First-principles data

MnCo2Pb (Fm-3m)
functional: PBEsol
net spin moment: 1.27 Bohr magnetons per atom

Al2C5Hf2Ti2 (#166), point defect V_Ti (q = 0), relative to the pure elements, supercell of 33 atoms
functional: SevenNet-0 (machine-learned potential)
E_form: 4.80 eV